Computed values

We ran r2SCAN+D3(BJ)-ATM on AgZn4 (space group I4/m) and found that its cell volume per atom is 14.5 Å^3/atom.
When a (100) film of MgYAl4 (about 9 Å thick ({11-20} on the underlying hexagonal axes), with Cd for the outermost Mg) is calculated with r2SCAN, the work function φ is 4.11 eV.
We ran rVV10 on Hf substituting for Nb in palmierite-type Ba3Nb2O8 (space group R-3m) (1 in 4) (remark: doubtful: it includes the strain energy of another functional's geometry) and found that its ΔE_sub is 1.09 eV.
When a (110) film of NiY2Zn (thickness of about 10 Å, with substitution of the outermost Y by Cu) is calculated with HSE06, the calculated band gap is 0.00 eV.